tetragonal Mg6InBi (P4/mmm) by r2SCAN meta-GGA -> Bi 6p orbital occupancy per atom 4.6, bismuth 6p band centre (filled states only, Fermi level at zero) -3.25 eV
tetragonal Pd2MoO6 (P42/mnm) by r2SCAN meta-GGA -> Pd 4d orbital occupancy per atom 8.0, Pd 4d-band center vs. VBM (occupied states) -3.97 eV, Mo 4d orbital occupancy per atom 3.5, Mo 4d-band center vs. VBM (occupied states) -5.08 eV, O 2p orbital occupancy per atom 4.8, O 2p-band center vs. VBM (occupied states) -4.48 eV
monoclinic Ba2PdUO6 (C2/m) by r2SCAN meta-GGA -> Ba 5p orbital occupancy per atom 5.9, Ba 5p-band center vs. VBM (occupied states) -11.73 eV, Pd 4d orbital occupancy per atom 8.5, Pd 4d-band center vs. VBM (occupied states) -1.77 eV, U 6d orbital occupancy per atom 1.8, U 6d-band center vs. VBM (occupied states) -4.10 eV
monoclinic C4H5N5O2 (P21/c) by r2SCAN+rVV10 -> N 2p orbital occupancy per atom 3.5, N 2p-band center vs. VBM (occupied states) -3.89 eV
tetragonal La2Ir4ZnGa3 (P-4m2) by r2SCAN meta-GGA -> Zn 3d orbital occupancy per atom 9.9, zinc 3d band centre (filled states only, Fermi level at zero) -7.25 eV, Ga 4s orbital occupancy per atom 1.2, gallium 4s band centre (filled states only, Fermi level at zero) -7.13 eV, Ga 4p orbital occupancy per atom 2.2, gallium 4p band centre (filled states only, Fermi level at zero) -3.36 eV
tetragonal Cs3Pa2Se5F2 (I4/mmm) by r2SCAN+rVV10 -> Se 4p orbital occupancy per atom 4.6, selenium 4p band centre (filled states only, Fermi level at zero) -2.69 eV, F 2p orbital occupancy per atom 5.5, fluorine 2p band centre (filled states only, Fermi level at zero) -6.70 eV
hexagonal LaMgNi8B2 (P6/mmm) by r2SCAN meta-GGA -> La 5d orbital occupancy per atom 2.6, lanthanum 5d band centre (filled states only, Fermi level at zero) -2.71 eV, La 4f orbital occupancy per atom 0.3, lanthanum 4f band centre (filled states only, Fermi level at zero) -1.66 eV, Ni 3d orbital occupancy per atom 8.8, nickel 3d band centre (filled states only, Fermi level at zero) -1.98 eV
triclinic C20H22N2O10 (P-1) by r2SCAN+rVV10 -> N 2p orbital occupancy per atom 3.4, N 2p-band center vs. VBM (occupied states) -6.41 eV